Task: estimate the DD-PBE0 on HSE06 geometries result for a Si substitutional on Y neighboring a Ge substitutional on Y in cubic Y₂O₃ (charge +1, spin 1/2, on the Y site with 6 O at a mean 2.28 Å and the Y site with 6 O at a mean 2.28 Å, about C1 symmetry, nucleus: Si with 4 O at 1.66 to 1.69 Å, part of the defect, 3.97 Å from the atom with the most spin) (remark: this charge is never the stable one; the isotropic part lacks core polarization).
Answer: ²⁹Si isotropic hyperfine coupling constant -0.84 MHz and anisotropic ²⁹Si hyperfine constant b (A∥ = a + 2b) 0.20 MHz

Task: estimate the HSE06 on r2SCAN geometries result for a Ga atom (bonded to 4 O; 3.73 Å from the defect) at an O vacancy holding two H (charge 0; as two H on metals; the missing O was bonded to 1 In, 1 Ga and 1 Zn; nearest metals Ga at 1.7 Å, Zn at 2.1 Å, In at 2.2 Å, Zn at 3.4 Å and Ga at 3.5 Å) in amorphous In-Ga-Zn oxide (In:Ga:Zn = 2:1:2) (remark: such values missed their lab check; a learned potential made the glass).
Answer: C_Q(⁷¹Ga) 25.9 MHz

Task: estimate the HSE06 on r2SCAN geometries result for an O atom (bonded to 3 In; 3.52 Å from the defect) at an O vacancy (charge 0; the missing O was bonded to 2 In and 2 Ga; nearest metals Ga at 1.6 Å, In at 1.8 Å, In at 2.5 Å, Ga at 2.8 Å and Zn at 2.9 Å) in amorphous phase of In-Ga-Zn-O with 2:3:1 cation stoichiometry (remark: such values missed their lab check; a learned potential made the glass).
Answer: oxygen-17 quadrupolar coupling C_Q 6.08 MHz

Q: What does PBEsol give for SiC in #186 (6H polytype)?
A: The lattice parameter a is 3.081 Å and the length of lattice vector c is 15.115 Å.

Q: What does RPBE//rev-vdW-DF2 give for the reaction Si(CH3)(N(CH3)2)* → N(CH3)2* + SiCH3* on W(110) (remark: not checked against measurements)?
A: The energy of reaction with all species adsorbed separately is -0.55 eV.

Q: What does HISS give for interstitial N atom in the vicinity of the SiO₂/Si₃N₄ interface (1.1 Å into the amorphous SiO2 from interface 2, bonded to 1 N + 1 Si at charge +1, bonded to 3 Si at charge -3) (remark: one site in one model; includes a wider rearrangement of the stack; the defect moves or rebonds away from this site; not converged with the cell's size; the same calculation in HSE06 missed its lab check)?
A: The defect effective U parameter centered on charge state -1 is 3.05 eV.

Task: estimate the HSE06 ΔSCF on r2SCAN+rVV10 geometries result for a Zn atom (in CH2Zn; bonded to C, and to O of the surface) of the adsorbed product of the step O-ZnMe* + H → O-Zn(CH2)* + H2 (earlier: ZnMe2 binds at O-H and loses Me as CH4) on α-cristobalite SiO₂(101) surface with 4.9 single silanol groups per nm² (coverage 0.61 per nm²) (remark: its lab check passed, but had no case like this; its calibration, in a metal, may not carry over; the product may have lower forms).
Answer: binding energy Eb of the zinc 2p3/2 level with respect to the vacuum level of the surface without adsorbates (calibrated to one measured line) 1028.55 eV

Q: What does optB88-vdW//rev-vdW-DF2 give for the reaction AlH(N(CH3)2)* → AlH* + N(CH3)2* on Al/Cu-terminated θ-CuAl2(101) (remark: this method puts whole depositions too far uphill)?
A: The energy of reaction with all species adsorbed separately is 0.29 eV.

Task: estimate the r2SCAN+rVV10//rev-vdW-DF2 result for the reaction cyclo[C(O)CCH2CH2CHCCH2CH2]* + O* → cyclo[C(O)CCHCH2CHCCH2CH2]* + OH* on Pt(111) (remark: not checked against measurements).
Answer: energy of reaction with all species adsorbed separately -0.47 eV

Q: What does HSE06 give for defect complex of N_O and H near the interface of amorphous Al₂O₃ on amorphous InGa₃Zn₂O₈ (6.3 Å into the amorphous InGa3Zn2O8 from interface 1) (remark: one site in one model; shallow levels aren't counted; the passivant doesn't stay bonded at the defect; includes a wider rearrangement of the stack; a more oxidized form may be more stable)?
A: The energetically favored charge state with the Fermi level at the top of the valence band of amorphous InGa₃Zn₂O₈ is 6 e and the stable charge state with the Fermi level at the conduction band minimum of a-InGa₃Zn₂O₈ is 0.00 e.

Task: estimate the RPBE//rev-vdW-DF2 result for the forward step Al(N(CH₃)₃)* → Al* + N(CH₃)₃* on the mixed Al/Ru-terminated RuAl(110) surface (remark: this method puts whole depositions too far uphill).
Answer: energy of reaction with all species adsorbed separately 0.55 eV

Task: estimate the rev-vdW-DF2 with HSE06 band edges result for interstitial Ag in ZrSiO4 in I41/amd (with the pure elements as reservoirs) (remark: a lower state may be missing; not checked against measurements).
Answer: E_form (EF at midgap) 4.84 eV and lowest-formation-energy charge state at midgap 1 e

Task: estimate the r2SCAN on r2SCAN+rVV10 geometries result for intact adsorbed WCl5 on bare TiN (100) substrate (coverage 0.86 per nm²).
Answer: surface work function in the presence of the adsorbate 4.89 eV

Q: What does rev-vdW-DF2 give for bond scission Ni(CH₂CHCH₂)₂* → Ni(CH₂CHCH₂)(CH₂CHCH)* + H* on the δ-Ni₂Si(100) slab (b < a < c) terminated in Ni and precovered with 22.9 Ni per nm² (1.05 nm² cell) (remark: this method missed its lab check on clean surfaces' barriers; the program warned about an electronic state)?
A: The saddle-point energy with respect to the gaseous reactant is -3.23 eV and the change in apparent activation energy relative to the clean surface, both measured from the gas phase is -0.94 eV.

Task: estimate the r2SCAN-D4/SMD//B3LYP-D4 result for H₃PO₄ attack on a SiF₃-NHCH₃ cluster representing SiCN with Si–N bond rupture in aqueous medium (3 further explicit waters, etchant at 1 mol/L, associative path) (remark: this method missed its lab check).
Answer: G(INT4, adduct) − G(separated reactants) at 25 °C -70.9 kJ mol⁻¹, G(TS5, Si–N cleavage) − G(separated reactants) at 25 °C -6.9 kJ mol⁻¹ and free energy of the product complex with respect to the isolated reactants at 25 °C -100.1 kJ mol⁻¹

Q: What does HSE06 on r2SCAN geometries give for an O atom (bonded to 3 Ga; 3.46 Å from the defect) at an O vacancy (charge +2; the missing O was bonded to 4 Ga; nearest metals Ga at 2.1 Å, Ga at 2.2 Å, Ga at 2.3 Å, Ga at 2.5 Å and Ga at 3.4 Å) in amorphous Ga2O3 (remark: such values missed their lab check; a learned potential made the glass)?
A: The oxygen-17 quadrupolar coupling C_Q is 6.12 MHz.

Task: estimate the HSE06 on r2SCAN geometries result for the recoil ejection of GeF from the surface of initially clean Ge(100)-p(2×2) (asymmetric dimers) with 3.1 F/nm² added (kick along the outward normal to the group GeF as a whole, which has 3 Ge-Ge bonds to the surface and whose Ge lies 1.67 Å below the highest atom, 1.28 nm² cell at 0 K) (remark: the same calculation in r2SCAN missed its lab check on differences between elements' cohesive energies).
Answer: frozen-fragment dissociation energy for loss of neutral GeF 4.68 eV

Q: What does LAK on r2SCAN geometries give for CdTe (F-43m) with Li on 1.56% of the Cd sites (2.3×10²⁰ cm⁻³) (periodic array of neutral dopants, at the undoped r2SCAN+rVV10 lattice, no spin-orbit coupling) (remark: not checked against measurements)?
A: The number of valence-band holes per acceptor is 1.

Task: estimate the HSE06 result for Hf on Al's site next to interstitial O in alpha-Al2O3 in R-3c (charge 0, spin 1/2, about C1 symmetry, nucleus: O with 3 Al at 1.84 to 1.98 Å and 1 O at 1.88 Å, with the most spin) (remark: this charge is never the stable one).
Answer: ¹⁷O HFC principal value Aii (lowest in magnitude) 30.6 MHz, ¹⁷O principal hyperfine coupling constant (middle by magnitude) 31.2 MHz, ¹⁷O principal hyperfine coupling constant (largest in magnitude) -246 MHz and core contribution to the ¹⁷O Fermi contact term 78.5 MHz

Q: What does ωB97M-V/SMD//B3LYP-D4 give for the second transition state in the aqueous cleavage of the Si-P bond of SiH2(OH)-PH2 (a cluster model of phosphorus-doped silicon) by NH2O⁻ (3 further explicit waters, etchant at 1 mol/L, associative path; at this point: Si-P breaks)?
A: The WBI of the Si–P bond to the leaving group is 0.20, the IAO charge on the central Si atom is 1.30 e and the partial charge on the leaving phosphorus from intrinsic atomic orbital analysis is -0.71 e.

Task: estimate the r2SCAN ΔSCF on r2SCAN+rVV10 geometries result for an I atom (bonded to Ti; one of 4 alike) of intact adsorbed TiI4 on dimerized Si(100) (2×1) fully covered by OH/H pairs, one per dimer, with the OH groups in line along one side of the row (coverage 0.85 per nm²) (remark: not checked against measurements; the surface is metastable, as it has a lower form; less sure, as electrons probably drifted into a level that the hole pulls down).
Answer: core-level I 3d5/2 binding-energy shift (relative to I bonded to Ti in gaseous titanium tetraiodide) -2.03 eV and final-state (screening) part of the I 3d5/2 shift (relative to I bonded to Ti in gaseous titanium tetraiodide) -1.22 eV

Task: estimate the HISS result for complex of one oxygen vacancy and 2 hydrogen atoms near the a-ZrO₂/a-Al₂O₃ interface (0.1 Å into the amorphous Al2O3 from interface 1) (remark: one site in one model; one charge is only metastable; the glass itself may hold the carrier; the passivant doesn't stay bonded at the defect; includes a wider rearrangement of the stack; the same calculation in HSE06 missed its lab check).
Answer: E(+4/+3) − EV, with EV of amorphous ZrO₂ 6.56 eV

Task: estimate the ωB97X-D3(BJ) result for the gas-phase reaction Nb(CH₃)₃Cl₂ + CH₃OH → Nb(CH₃O)(CH₃)₃Cl + HCl.
Answer: Nb–Cl interatomic distance for the bond that reacts in the first reactant 2.32 Å, Mayer bond index for the Nb-Cl bond that reacts in the first reactant 1.15, Hirshfeld atomic charge on niobium in reactant 1 0.79 e, d(H–O) of the reacting bond in the second reactant 0.96 Å and Mayer bond order of the reacting H-O bond in the second reactant 0.98

Q: What does r2SCAN give for Sn diffusion via vacancies in V₂N in #162 (on V's site, paired with a vacancy of V) (remark: not checked against measurements; activation energies built on it missed their lab check)?
A: The Em along [001] is 3.60 eV, the upper limit on the migration energy for diffusion in all three dimensions is 3.61 eV and the E_saddle,max (solute hops) − E_min (solute–vacancy pair) is 3.52 eV.